We ran GGA-PBEsol on AuNi3Hf4 (Pm, #6) and found that its theoretical energy gap is 0.0 eV.
We ran r2SCAN meta-GGA on MnPtCu2 (P4/mmm) (at 10 GPa) and found that its theoretical energy gap is 0.0 eV.
We ran r2SCAN+D3(BJ)-ATM on C2H6N4Se2 (P2_1/c, #14) (at 4.5 GPa) and found that its theoretical energy gap is 1.2 eV.
We ran HSE06+D3 on C2H5N3S3 (Cc, #9) and found that its theoretical energy gap is 2.5 eV.
We ran LAK on LuTaO4 (Cmc21) (+3% uniaxial strain along [001]) and found that its theoretical energy gap is 4.2 eV.
We ran GGA-PBEsol on Fe4ZrHf3 (P4/mmm, #123) (sheared by +2.25% between the [110] and [001] axes) and found that its theoretical energy gap is 0.0 eV.
When Ga4ScY3O12 (Pm, #6) is calculated with rev-vdW-DF2, the theoretical energy gap is 4.1 eV.
When MoTiSnSe6 (P3m1, #156) is calculated with HSE06 hybrid DFT, the theoretical energy gap is 0.0 eV.
When InCuGeS3 (Ama2) is calculated with HSE06 hybrid DFT, the theoretical energy gap is 1.6 eV.
When NiAs-type VS (P6_3/mmc, #194) (at 2.5 GPa) is calculated with vdW-DF3-opt1, the theoretical energy gap is 0.0 eV.
We ran vdW-DF2 on Ga3Ag4ZnSr2 (P-4m2, #115) (in the unit cell of Sr2MgAg4Ga3) and found that its theoretical energy gap is 0.0 eV.
When CuCo (P4/nmm, #129) (at 10 GPa) is calculated with PBEsol+SOC, the theoretical energy gap is 0.0 eV.